Computed values

## barite-type barium selenate
G0W0@r2SCAN results
computed smallest vertical QP gap minus fundamental QP gap (G₀W₀ without e–h interaction): 0.03 eV

## (20-1)-oriented InRuO4 surface [#14]
r²SCAN results
specific surface energy: 1.30 J m⁻²

## Ce4OsIr [C2/c]
r2SCAN+rVV10 results
elongation of the Wulff shape: 1.07
area fraction of the dominant facet family in the Wulff shape: 16 %
weighted surface energy of the Wulff shape: 1.15 J m⁻²
formation energy ΔE_f for a 5 nm crystallite: -0.124 eV/atom
sphericity Ψ of the equilibrium particle shape: 0.96

## CsDySe2 [#166], Vac_Se[0], selenium-rich environment
r²SCAN results
energy of formation: 4.93 eV